{"compound": "monoclinic HfO2", "space_group": "P21/c", "system": "Ti on Hf's site next to interstitial H, net spin 0 μB at charge -1 and 1 μB at charge -2, in a metastable form at charge -2", "method": "DD-r2SCAN", "remark": "one charge is never the lowest (negative U); the pair isn't bound at some charges", "(1−/2−) double acceptor level above the valence band [eV]": 4.73, "(1−/2−) double acceptor level below the conduction band [eV]": 1.85}
{"compound": "4H-SiC", "system": "antisite C on the Si sublattice paired with a Si monovacancy (CSi–VSi), Si(h) and Si(k) sites, total magnetization 2 μ_B (q = -2) and 1 μ_B (q = -3)", "method": "r²SCAN", "remark": "the spin is unsure; this method missed its lab check", "(2−/3−) triple acceptor level above the valence band [eV]": 2.43, "(2−/3−) triple acceptor level below the conduction band [eV]": 0.18}
{"compound": "GaN", "system": "substitutional Al on the Ga site paired with substitutional Be on the Ga site (AlGa–BeGa), total magnetization (μB): 1 for q = 0, 0 for q = -1", "method": "r²SCAN", "remark": "one charge would lose its carrier to a band; this method missed its lab check", "(0/1−) acceptor level above the valence band [eV]": -0.05, "(0/1−) acceptor level below the conduction band [eV]": 2.41}